Computed values

melt-quenched amorphous InGaZnO₄ (quench rate 3 K/ps), In atom (neighbours O at 2.07, 2.15, 2.18, 2.19, 2.22 and 2.24 Å; nearest metal Zn at 3.02 Å; 3.31 Å from the defect) at an O vacancy with one H 4.1 Å away (charge 0; as H on metal; the missing O was bonded to 1 In, 1 Ga and 1 Zn; the metals nearest to the vacant site are In at 2.2 Å, Zn at 2.3 Å, In at 2.5 Å, Zn at 2.5 Å and Zn at 3.2 Å) by LAK on r²SCAN geometries (remark: a learned potential made the glass; the structure isn't a minimum in HSE06; it may ionize in a larger cell; this form is never the stable one in HSE06) → Ns↑ − Ns↓ in the atom's PAW sphere 0.005 electrons, p-projected spin density integrated over the atomic PAW sphere 0.002 electrons, on-site d spin population (PAW sphere) 0.000 electrons